{"compound": "OH-covered Cu2O(100) (5.6 bridging OH per nm²), a model for native Cu oxide", "system": "inhibitor layer of 3-hexyne (bound by hexyne + H* → C6H11*), 1.43 nm² supercell, coverage of 0.7 molecules/nm²", "method": "r2SCAN+rVV10", "remark": "this layer may not form", "mean C-O bond length to the surface [Å]": 1.38, "mean Bader charge of the largest adsorbed fragment of a molecule [e]": 0.54, "dipole moment change per cell with respect to the uninhibited surface (positive end outward = positive) [e Å]": 0.05}